DFT results

The (210) facet of Fe1 Ni2 O4 in #227 was studied in r²SCAN, where its surface energy equals 1.60 J m-2.